Calculated properties

formula; symmetry; theory; remark; net moment [μB/atom]; measured
cubic Sc3MoO6; Ia-3; r2SCAN+U; -; 0.0; -
monoclinic Ni6CuZn3; P2_1/m; DFT (r2SCAN); the magnetic order is undecided; 0.0; -
C6H5N3; P21/m; DFT (r2SCAN); -; 0.0; -
Sm2RuOs3; P63/mmc; DFT (r2SCAN); 4f moments left out; 0.0; -
monoclinic CdC4N2H10Cl4F6; C2/c; r2SCAN+rVV10; -; 0.0; -
CuGe12Si16As3; P1; DFT (r2SCAN); -; 0.0; -
orthorhombic Ba4Lu6O13; Iba2; DFT (r2SCAN); -; 0.0; -
CaAl2Sb2O7; R32; r2SCAN+rVV10; -; 0.0; -
orthorhombic ThOs2SiC; Cmcm; DFT (r2SCAN); -; 0.0; -
tetragonal Ta2WGa2; P4/mbm; DFT (r2SCAN); -; 0.0; -
orthorhombic BaGaH5; Pmn2_1; DFT (r2SCAN); -; 0.0; -
Ti2VIn; P4/mmm; r2SCAN+rVV10; -; 0.0; -
DyPtGa2; Cmcm; DFT (r2SCAN); 4f moments left out; 0.0; -
monoclinic Zr2Fe3Ni4; C2/m; DFT (r2SCAN); the magnetic order is undecided; 0.9; -
orthorhombic Sr2Au3As; Imm2; DFT (r2SCAN); -; 0.0; -
orthorhombic SrLuCuS3; Cmcm; hybrid DFT (HSE06); -; 0.0; -
rhombohedral alite (C3S); -; r2SCAN+rVV10; -; 0.0; -
tetragonal Li3Pu2Rh4; I4/mmm; DFT (r2SCAN); the magnetic order is undecided; 0.0; -
orthorhombic Rb3InBi2; Ibam; r2SCAN+rVV10; -; 0.0; -
monoclinic HgAu2SnTe2Se2; C2; HSE06+D3; -; 0.0; -
monoclinic VTe2I2; C2/m; r2SCAN+D4; -; 0.0; -
Ca3PdCu; R3; DFT (r2SCAN); -; 0.0; -
tetragonal Ba2CoO4; I4/mmm; DFT (r2SCAN); -; 0.0; -
rhombohedral RbBiTe2; R-3m; DFT (r2SCAN); -; 0.0; -
trigonal Sc35AlSb18P18; P3m1; DFT (r2SCAN); -; 0.0; -
tetragonal BiThTe; P4/nmm; r2SCAN+rVV10; -; 0.0; -
monoclinic Al48Ge11SiO96; C2/m; DFT (r2SCAN); -; 0.0; -
tetragonal LaAg5F8; I-4m2; HSEsol; -; 0.0; -
KBiP2S6; P21; DFT (r2SCAN); -; 0.0; -
PrNiGa; Pnma; DFT (r2SCAN); 4f moments left out; 0.0; -
fcc elemental iron; -; DFT (r2SCAN); -; 2.8; Fe (fcc, Fm-3m): saturation moment per atom 2.5 μB (film, metastable fcc, epitaxial, high-spin, lattice constant 3.65 A)
rhombohedral MgCdO2; R-3m; r2SCANh; -; 0.0; -